AgCuBrI (P3m1, no. 156) by PBEsol => formation energy -0.3 eV/atom
Sc3Te4 (C2/m, no. 12) by PET-OMat-S (machine-learned potential) => formation energy -1.3 eV/atom
SnW2Se4Te2 (P3m1, no. 156) by rVV10 => formation energy -0.2 eV/atom
TiCo4Ge6 (I-42m, no. 121) by r²SCAN => formation energy -0.1 eV/atom
Zn2CdS3 (Cmc21, no. 36) by MS-B86bl (remark: doubtful: it includes the strain energy of another functional's geometry) => formation energy -0.7 eV/atom
cubic perovskite SrNbO3 (Pm-3m) by MACE-MPA-0 (machine-learned potential) => formation energy -2.9 eV/atom
MgIrLi2 (I4/mmm, no. 139) by HSE06 => formation energy -0.1 eV/atom
ZnAl2SnN4 (Cm) by PET-OMat-S (machine-learned potential) => formation energy -0.7 eV/atom
SrAu2SiS4 (I222, no. 23) by HSE06 => formation energy -0.9 eV/atom
Pb3Hg3SeTe5 (Cm) by N12 (remark: doubtful: it includes the strain energy of another functional's geometry) => formation energy -0.1 eV/atom
In2AlAs2Sb (P-3m1, no. 164) by RPA@r2SCAN => formation energy -0.1 eV/atom
SrPd2GaP (I4mm, no. 107) by PBEsol => formation energy -0.8 eV/atom
K2CaPbI6 (Fm-3m) by MS-B86bl (remark: doubtful: it includes the strain energy of another functional's geometry) => formation energy -1.2 eV/atom
La5Cd2Sn (I4/mcm) by SCAN+rVV10 (remark: doubtful: it includes the strain energy of another functional's geometry) => formation energy -0.5 eV/atom
CuAlSTe (P1) by PBEsol (remark: doubtful: it relaxed to a cell whose proportions differ from the given one's by over 8%) => formation energy -0.5 eV/atom
Ca2InSbO6 (R3) by revTPSS (remark: doubtful: it includes the strain energy of another functional's geometry) => formation energy -2.2 eV/atom
V2MnIr9 (P4/mmm) by r²SCAN (remark: not the ground state) => formation energy -0.5 eV/atom
HgO (F-43m, no. 216) by MACE-MPA-0 (machine-learned potential) => formation energy -0.3 eV/atom; vs observed: HgO (montroydite (red, orthorhombic), Pnma): formation enthalpy = -90.83 kJ/mol (298.15 K)
WRh2Al (P4/mmm, no. 123) by LDA => formation energy -0.6 eV/atom
ScGa3C3 (P63/mmc, no. 194) by PBEsol => formation energy 0.0 eV/atom
TaNb2C (Cmmm, no. 65) by r²SCAN => formation energy -0.4 eV/atom
Lu3InC (Pm-3m, no. 221) by r²SCAN => formation energy -0.7 eV/atom
ZnAl5 (Cmmm, no. 65) by SevenNet-0 (machine-learned potential) => formation energy 0.0 eV/atom
VTaMoIr (F-43m) by WC => formation energy -0.3 eV/atom